HSE06 (partly with r²SCAN force constants) + T-matrix and Boltzmann transport run on alpha-Al2O3, Pt_Al, +1 charge state, 1 × 10²⁰ defects per cm³, excluding phonon scattering by free carriers (remark: the same calculation in r2SCAN missed its lab check on dopants that give free carriers; the defect's scattering is probably a little low) finished: mean phonon-defect scattering rate from the force-constant change alone (2 THz) = 0.30 ns⁻¹, mean phonon-defect scattering rate from the force-constant change alone (3 THz) = 1.6 ns⁻¹, mean phonon-defect scattering rate from the force-constant change alone (4 THz) = 5.1 ns⁻¹, mean phonon-defect scattering rate from the force-constant change alone (6 THz) = 23 ns⁻¹, mean phonon-defect scattering rate from the force-constant change alone (8 THz) = 40 ns⁻¹, mean phonon-defect scattering rate from the force-constant change alone (12 THz) = 100 ns⁻¹
r²SCAN + T-matrix and Boltzmann transport run on 4H-SiC, Co_C, 4H structure, cobalt shifted off the quasicubic carbon site to an interstitial-like position next to the vacancy, 1×10²⁰ defects per cm³ in the -1 charge state, ignoring scattering by free carriers (remark: this method missed its lab check on dopants that give free carriers; the defect's scattering is probably a little low) finished: mean phonon-defect scattering rate from the force-constant change alone (2 THz) = 0.69 ns⁻¹, mean phonon-defect scattering rate from the force-constant change alone (3 THz) = 4.5 ns⁻¹, mean phonon-defect scattering rate from the force-constant change alone (4 THz) = 22 ns⁻¹, mean phonon-defect scattering rate from the force-constant change alone (6 THz) = 150 ns⁻¹, mean phonon-defect scattering rate from the force-constant change alone (8 THz) = 160 ns⁻¹, mean phonon-defect scattering rate from the force-constant change alone (12 THz) = 160 ns⁻¹
r²SCAN + T-matrix and Boltzmann transport run on cubic diamond (C), Fe_i, q = -1, 1 unpaired spin, defect density 1e20 cm⁻³, without phonon-carrier scattering (remark: this method missed its lab check on dopants that give free carriers; leaves out scattering by the defect's spin or reorientation; rough, as its spin state depends on the k-points) finished: mean phonon-defect scattering rate from the force-constant change alone (4 THz) = 41 ns⁻¹, mean phonon-defect scattering rate from the force-constant change alone (6 THz) = 590 ns⁻¹, mean phonon-defect scattering rate from the force-constant change alone (8 THz) = 140 ns⁻¹, mean phonon-defect scattering rate from the force-constant change alone (12 THz) = 150 ns⁻¹, mean phonon-defect scattering rate from the force-constant change alone (16 THz) = 260 ns⁻¹, mean phonon-defect scattering rate from the force-constant change alone (24 THz) = 210 ns⁻¹
HSE06 (partly with r²SCAN force constants) + T-matrix and Boltzmann transport run on ZnInGaO4 [R3m], Ge on In's site, ordered model, charge +1, no free-carrier scattering, 1e20 defects/cm³ (remark: the same calculation in r2SCAN missed its lab check on dopants that give free carriers; the defect's scattering is probably a little low; the real, disordered material conducts heat much less well) finished: mean phonon-defect scattering rate from the force-constant change alone (0.5 THz) = 0.0045 ns⁻¹, mean phonon-defect scattering rate from the force-constant change alone (1 THz) = 0.064 ns⁻¹, mean phonon-defect scattering rate from the force-constant change alone (1.5 THz) = 0.31 ns⁻¹, mean phonon-defect scattering rate from the force-constant change alone (2 THz) = 0.93 ns⁻¹, mean phonon-defect scattering rate from the force-constant change alone (3 THz) = 42 ns⁻¹, mean phonon-defect scattering rate from the force-constant change alone (4 THz) = 39 ns⁻¹
HSE06 (partly with r²SCAN force constants) + T-matrix and Boltzmann transport run on zinc-blende InP, Al_In, N_defect = 1E+20 cm-3, zero defect charge (remark: the same calculation in r2SCAN missed its lab check) finished: mean phonon-defect scattering rate from the force-constant change alone (0.5 THz) = 0.0033 ns⁻¹, mean phonon-defect scattering rate from the force-constant change alone (1 THz) = 0.087 ns⁻¹, mean phonon-defect scattering rate from the force-constant change alone (1.5 THz) = 1.1 ns⁻¹, mean phonon-defect scattering rate from the force-constant change alone (2 THz) = 9.7 ns⁻¹, mean phonon-defect scattering rate from the force-constant change alone (3 THz) = 31 ns⁻¹
PBEsol (partly with r²SCAN force constants) + T-matrix and Boltzmann transport run on monoclinic Ga2O3, Er_Ga, 1 × 10²⁰ charge-neutral defects per cm³ on octahedral gallium sites (remark: the same calculation in r2SCAN missed its lab check; the longest shear waves are probably too slow) finished: mean phonon-defect scattering rate from the force-constant change alone (1 THz) = 0.32 ns⁻¹
PBEsol (partly with r²SCAN force constants) + T-matrix and Boltzmann transport run on wurtzite AlN [P63mc], Pb on Al's site, charge +1, no free-carrier scattering, 1e20 defects/cm³ (remark: the same calculation in r2SCAN missed its lab check on dopants that give free carriers; the defect's scattering is probably a little low; from a small supercell, whose images affect the defect strongly) finished: mean phonon-defect scattering rate from the force-constant change alone (2 THz) = 0.16 ns⁻¹, mean phonon-defect scattering rate from the force-constant change alone (3 THz) = 1.1 ns⁻¹, mean phonon-defect scattering rate from the force-constant change alone (4 THz) = 4.5 ns⁻¹, mean phonon-defect scattering rate from the force-constant change alone (6 THz) = 80 ns⁻¹, mean phonon-defect scattering rate from the force-constant change alone (8 THz) = 66 ns⁻¹, mean phonon-defect scattering rate from the force-constant change alone (12 THz) = 24 ns⁻¹